Simulation summary

orthorhombic LaGdPdTe₃ [Cmcm]
functional: r2SCAN meta-GGA
bulk modulus: 57 GPa

orthorhombic TaRuB [Pmma]
functional: GGA-PBE
bulk modulus: 291 GPa

tetragonal Rh₃AgZn₄ [P4/mmm]
functional: r2SCAN meta-GGA
bulk modulus: 170 GPa

BaGaSn [P3m1]
functional: r2SCAN meta-GGA
bulk modulus: 40 GPa

monoclinic KTiTaO₅ [P2₁/m]
functional: r2SCAN meta-GGA
bulk modulus: 81 GPa

full-Heusler Fe₂TaGa
functional: r2SCAN meta-GGA
bulk modulus: 160 GPa

MnAlC2 [P63/mmc], no spin
functional: r2SCAN meta-GGA
bulk modulus: 284 GPa

Y2SbO2 [I4/mmm]
functional: r2SCAN meta-GGA
bulk modulus: 80 GPa